Computed values

We ran PBEsol at r²SCAN's lattice on a Ga atom occupying a Hf lattice site next to a N atom occupying an O lattice site in HZO (HfZrO$_4$) (space group Pc) (orthorhombic (polar), (001) planes occupied alternately by Hf and Zr, defect charge +1, O site with CN = 3, C1 local symmetry) and found that its d(N–O) at the defect is 1.377 Å.
We ran r²SCAN on a N atom occupying an O lattice site next to a missing Al atom in theta-alumina (0 charge state, 3-fold coordinated O site, Cs symmetry) and found that its d(N–O) at the defect is 1.280 Å and its net integrated spin magnetization is 2 μ_B.